DFT results

r²SCAN+rVV10 predicts that the (0 1 0) surface plane of Ti$_6$CoCu$_5$ in Cmm2 (film thickness 12.9 Å) has an electronic DOS in a window of about ±0.2 eV centered on the Fermi energy of 0.670 states/eV per atom. rev-vdW-DF2 predicts that Ca$_{\mathrm{In}}^{0}$ in CaInAlS$_4$ in Cmcm (28-site supercell, all Δμ = 0 relative to the elemental phases) (remark: doubtful: it includes the strain energy of another functional's geometry) has a defect formation enthalpy ΔH$_f$ of -1.67 eV. HSE12s predicts that the (0 0 1) surface plane of BaCaSb in P4/nmm (film thickness 17.6 Å) has a calculated electronic band gap of 0.00 eV. BEEF-vdW predicts that Y$_8$Cu$_5$AuZn$_2$ in I4/mmm (remark: doubtful: it includes the strain energy of another functional's geometry) has a ΔE$_{mix}$ vs. P4/mmm Y$_4$Au$_3$Zn and P4/mmm Y$_4$Cu$_3$Zn of 1.666 meV atom⁻¹. PBEsol gives the (1 1 0) surface plane of Nb$_5$Ru$_3$ in P4/mmm (film thickness 6.7 Å) a surface energy of 2.42 J/m2. GW (G₀W₀@r²SCAN) predicts that Tl$_{\mathrm{Ag}}^{0}$ in Na$_2$AgTlF$_6$ in R3 (supercell size: 40 atoms) has a calculated maximum bandgap in the neighbourhood of the Fermi energy of 4.737 eV and a calculated energy gap between occupied and unoccupied states of 4.737 eV. LDA predicts that Ti$_{\mathrm{Mo}}^{0}$ in Ti$_3$MoAl$_2$ in P$\bar{3}$m1 (54-site supercell, all Δμ = 0 relative to the elemental phases) (remark: doubtful: it includes the strain energy of another functional's geometry) has a defect formation enthalpy ΔH$_f$ of 0.68 eV. vdW-DF3-opt1 gives the (100) surface of TiRh5 in Cmmm (5.7 Å film) a calculated electronic band gap of 0.00 eV. r²SCAN+D3(BJ) gives Cu2AlTeSe2 in Cmc21 an atomic volume of 22.5 A^3/atom. r²SCAN+SOC predicts that Bi$_{\mathrm{Sn}}$ (site 1 of 4) in NiAg$_{11}$Sn$_4$ in Pmm2 (1-in-8 replacement) has an electronic DOS in a window of about ±0.4 eV centered on the Fermi energy of 0.320 states/eV per atom. r²SCAN+D3(BJ) gives Bi$_{\mathrm{Ti}}$ in ZrTiSe$_4$ in P2/m (1-in-4 replacement) an energy of substitution of 3.42 eV. HSE06 predicts that Bi substituting for Ge (next to 4 Ge, 1 Nb, 5 Si and 4 Ti) in Ti3NbGe5Si3 in P2 (1 in 15) has an energy of substitution of 1.93 eV.